DFT results

compound & symmetry & case & functional & remark & result \\
\hline
GaSiTe & R-3m & n-type conduction & r2SCAN + SOC & The undoped crystal's own electrons and holes change the coefficient by 10 μV/K or more up to 10¹⁸ per cm³ at 900 K, and the second set's often at heavier doping and lower temperature too. Those values hang on the gap, and on giving electrons and holes the same relaxation time. r2SCAN usually makes a gap too narrow. HSE06 gives these bands a gap of 1.08 eV & thermopower S with 1e+18 carriers/cm³ at 300 K -482 uV/K; thermopower S with 1e+19 carriers/cm³ at 300 K -287 uV/K; thermopower S with 1e+20 carriers/cm³ at 300 K -118 uV/K; thermopower S with 1e+21 carriers/cm³ at 300 K -47 uV/K \\
Sc2Te3 & P-31c & holes & HSE06 + SOC & - & thermopower S with 1e+18 carriers/cm³ at 300 K 348 uV/K; thermopower S with 1e+19 carriers/cm³ at 300 K 168 uV/K; thermopower S with 1e+20 carriers/cm³ at 300 K 54 uV/K \\
Ca5Ga2Sb6 & Pbam & mobile holes (h⁺) & HSE06 + SOC & - & thermopower S with 1e+18 carriers/cm³ at 300 K 487 uV/K; thermopower S with 1e+19 carriers/cm³ at 300 K 300 uV/K; thermopower S with 1e+20 carriers/cm³ at 300 K 128 uV/K; thermopower S with 1e+21 carriers/cm³ at 300 K 7 uV/K \\
TiGeO4 & P2_1/c & n-type conduction & HSE06 + SOC & - & thermopower S with 1e+18 carriers/cm³ at 300 K -531 uV/K; thermopower S with 1e+19 carriers/cm³ at 300 K -335 uV/K; thermopower S with 1e+20 carriers/cm³ at 300 K -156 uV/K; thermopower S with 1e+21 carriers/cm³ at 300 K -58 uV/K \\
InSe & I4/mmm & holes & r2SCAN + SOC & The undoped crystal's own electrons and holes change the coefficient by 10 μV/K or more up to 10²⁰ per cm³ at 300 K, up to 10²⁰ at 600 K and up to 10²⁰ at 900 K, and the second set's often at heavier doping and lower temperature too. Those values, of which some even have their sign reversed, hang on the overlap, and on giving electrons and holes the same relaxation time. r2SCAN can close a real gap. HSE06 gives these bands a gap of 0.13 eV & thermopower S with 1e+18 carriers/cm³ at 300 K -10 uV/K; thermopower S with 1e+19 carriers/cm³ at 300 K -1 uV/K; thermopower S with 1e+20 carriers/cm³ at 300 K 61 uV/K; thermopower S with 1e+21 carriers/cm³ at 300 K 37 uV/K \\
RhSiTe & P2_1/c & n-type conduction & HSE06 + SOC & - & thermopower S with 1e+18 carriers/cm³ at 300 K -413 uV/K; thermopower S with 1e+19 carriers/cm³ at 300 K -228 uV/K; thermopower S with 1e+20 carriers/cm³ at 300 K -118 uV/K; thermopower S with 1e+21 carriers/cm³ at 300 K -78 uV/K \\
AlVO4 & Cmcm & mobile holes (h⁺) & r2SCAN + SOC & - & thermopower S with 1e+18 carriers/cm³ at 300 K 593 uV/K; thermopower S with 1e+19 carriers/cm³ at 300 K 396 uV/K; thermopower S with 1e+20 carriers/cm³ at 300 K 208 uV/K; thermopower S with 1e+21 carriers/cm³ at 300 K 84 uV/K \\
BaZn3V2O8(OH)2 & R-3m & mobile holes (h⁺) & HSE06 + SOC & - & thermopower S with 1e+18 carriers/cm³ at 300 K 684 uV/K; thermopower S with 1e+19 carriers/cm³ at 300 K 486 uV/K; thermopower S with 1e+20 carriers/cm³ at 300 K 291 uV/K; thermopower S with 1e+21 carriers/cm³ at 300 K 117 uV/K \\